DFT results

1. cubic copper (Fm-3m), adsorbed atomic Br on the (111) surface, non-reconstructed (557) slab, terraces 12.4 Å across, Br at the (100)-type close-packed step, line density 1/(7.6 Å), Br–Cu bonds: 2 to the step edge: GGA-PBEsol (remark: converged only to about 0.04 eV) work-function shift Δφ with respect to the clean surface 0.30 eV
2. cubic iridium (Fm-3m), solute Cu on the (111) surface, Cu substituting for a surface-layer Ir atom at the foot of the close-packed B-type step (triangular microfacet) on unreconstructed vicinal (332), terrace width 12.5 Å, one Cu per 8.1 Å of step: GGA-PBEsol (remark: converged only to about 0.04 eV) work-function shift Δφ with respect to the clean surface -0.08 eV
3. RuAl (Pm-3m), adsorbed atomic H on the (110) surface, unreconstructed, with the step along [1-11], on the vicinal (5 4 -1) surface with terraces 10.9 Å wide, one H per 10.3 Å of step, with H at the step, bonded to 1 Ru of the step's foot and 1 Ru of the step's edge: GGA-PBEsol (remark: converged only to about 0.04 eV) work-function shift Δφ with respect to the clean surface -0.01 eV
4. hexagonal ruthenium metal (P6_3/mmc), solute Co on the (0001) surface, Co adatom bound to the close-packed B-type step ({111}-like microfacet), one atom per 8.1 Å of step, unreconstructed stepped (01-19) surface, alternating A- and B-type steps, average terrace width 10.5 Å: GGA-PBEsol (remark: converged only to about 0.04 eV) work-function shift Δφ with respect to the clean surface -0.02 eV